Compound	System	Method	Remark	Result
amorphous gallium-zinc oxide (2:1 Ga:Zn)	Ga atom (bonded to 5 O; 3.56 Å from the defect) at an O vacancy (charge +2; the missing O was bonded to 2 Ga and 2 Zn; nearest metals Ga at 2.1 Å, Zn at 2.2 Å, Ga at 2.4 Å, Ga at 3.5 Å and Zn at 3.5 Å)	LAK on r²SCAN geometries	such values missed their lab check; a learned potential made the glass; includes a lasting rearrangement of the glass	⁷¹Ga C_Q -4.9 MHz
amorphous gallium-zinc oxide (1:1 Ga:Zn)	Ga atom (bonded to 4 O; 3.06 Å from the defect) at interstitial H (charge -1; as H on metal; nearest metals Zn at 1.7 Å, Zn at 1.8 Å, Ga at 3.0 Å, Ga at 3.1 Å and Ga at 3.1 Å)	HSE06 on r²SCAN geometries	such values missed their lab check; a learned potential made the glass; usually not the lowest form at this charge	⁷¹Ga C_Q -17.9 MHz
amorphous In-Ga-Zn oxide (In:Ga:Zn = 3:2:1)	Ga atom (bonded to 4 O; 3.25 Å from the defect) at an O vacancy (charge +2; the missing O was bonded to 1 In, 2 Ga and 1 Zn; nearest metals In at 2.3 Å, Zn at 2.4 Å, Ga at 2.6 Å, Ga at 2.7 Å and Ga at 3.1 Å)	HSE06 on r²SCAN geometries	such values missed their lab check; a learned potential made the glass; the sign means little, as η is near 1	⁷¹Ga C_Q -19.7 MHz
a-In–Ga–Zn–O with cation ratio In:Ga:Zn = 2:3:1	Ga atom (bonded to 4 O and 1 H; to 4 O without the defect; 1.97 Å from the defect) at interstitial H (charge -1; as H on metal; nearest metals Ga at 1.9 Å, Ga at 2.0 Å, In at 2.0 Å, Zn at 2.6 Å and In at 3.3 Å)	HSE06 on r²SCAN geometries	such values missed their lab check; a learned potential made the glass; usually not the lowest form at this charge	⁷¹Ga C_Q 25.2 MHz
a-In–Ga–Zn–O with cation ratio In:Ga:Zn = 1:4:1	Ga atom (bonded to 4 O; 3.40 Å from the defect) at an O vacancy with one H 2.6 Å away (charge -1; as H on metal; the missing O was bonded to 1 In and 2 Ga; the metals nearest to the vacant site are Ga at 1.4 Å, In at 1.9 Å, Ga at 2.1 Å, Zn at 3.1 Å and Ga at 3.4 Å)	HSE06 on r²SCAN geometries	such values missed their lab check; a learned potential made the glass; metals trap two of the electrons, and in HSE06 such forms are almost never as stable as charge +1	⁷¹Ga C_Q 23.3 MHz
amorphous In-Ga-Zn oxide (In:Ga:Zn = 3:1:1)	Ga atom (bonded to 4 O; 1.80 Å from the defect) at an O vacancy (charge +2; the missing O was bonded to 2 In and 1 Ga; nearest metals Ga at 1.8 Å, In at 2.0 Å, In at 2.5 Å, In at 3.4 Å and Zn at 3.5 Å)	DFT (r2SCAN)	such values missed their lab check; a learned potential made the glass; includes a lasting rearrangement of the glass	⁷¹Ga C_Q 17.6 MHz; η_Q 0.20
amorphous indium-gallium oxide (1:5 In:Ga)	Ga atom (bonded to 4 O; 2.23 Å from the defect) at interstitial H (charge -1; as H on metal; nearest metals Ga at 1.5 Å, Ga at 2.2 Å, Ga at 2.6 Å, Ga at 3.2 Å and Ga at 3.3 Å)	LAK on r²SCAN geometries	such values missed their lab check; a learned potential made the glass; usually not the lowest form at this charge	⁷¹Ga C_Q -17.0 MHz
am-Ga2O3	Ga atom (bonded to 5 O; 2.67 Å from the defect) at interstitial H (charge +1; as a hydroxyl; nearest metals Ga at 2.4 Å, Ga at 2.4 Å, Ga at 2.6 Å, Ga at 2.7 Å and Ga at 3.4 Å)	LAK on r²SCAN geometries	such values missed their lab check; a learned potential made the glass	⁷¹Ga C_Q -13.5 MHz
amorphous gallium-zinc oxide (5:1 Ga:Zn)	Ga atom (bonded to 4 O; 3.72 Å from the defect) at an O vacancy (charge 0; the missing O was bonded to 3 Ga; nearest metals Ga at 1.5 Å, Ga at 1.6 Å, Ga at 2.3 Å, Ga at 3.4 Å and Ga at 3.4 Å)	HSE06 on r²SCAN geometries	such values missed their lab check; a learned potential made the glass	⁷¹Ga C_Q 8.5 MHz
a-In–Ga–Zn–O with cation ratio In:Ga:Zn = 1:1:2	Ga atom (bonded to 4 O; 3.70 Å from the defect) at an O vacancy holding two H (charge 0; as two H on metals; the missing O was bonded to 2 In and 2 Zn; nearest metals Zn at 1.8 Å, In at 2.2 Å, In at 2.4 Å, Zn at 2.6 Å and Ga at 3.3 Å)	HSE06 on r²SCAN geometries	such values missed their lab check; a learned potential made the glass	⁷¹Ga C_Q -23.6 MHz
amorphous indium-gallium oxide (2:1 In:Ga)	Ga atom (bonded to 4 O; 2.76 Å from the defect) at interstitial H (charge -1; as a hydroxyl; nearest metals Ga at 2.4 Å, In at 2.6 Å, Ga at 2.8 Å, In at 3.0 Å and In at 3.1 Å)	DFT (r2SCAN)	such values missed their lab check; a learned potential made the glass; metals trap two of the electrons, and in HSE06 such forms are almost never as stable as charge +1	⁷¹Ga C_Q -16.5 MHz; η_Q 0.86
a-In–Ga–Zn–O with cation ratio In:Ga:Zn = 1:2:1	Ga atom (bonded to 4 O; 3.42 Å from the defect) at an O vacancy with two H 2.2 and 4.7 Å away (charge +2; as one H on metal and a hydroxyl; the missing O was bonded to 2 In, 1 Ga and 1 Zn; the metals nearest to the vacant site are Zn at 2.0 Å, Ga at 2.1 Å, In at 2.5 Å, In at 2.9 Å and Ga at 3.2 Å)	LAK on r²SCAN geometries	such values missed their lab check; a learned potential made the glass	⁷¹Ga C_Q 8.7 MHz